DFT results

We ran RPBE on Ga on Ge's site next to P on Ge's site in diamond-cubic Ge in Fd-3m (at the measured lattice, charge 0, C3v symmetry) and found that its mean distance from P to 3 Ge neighbours (for the defect's P, 64-site cell, one k-point) is 2.402 Å.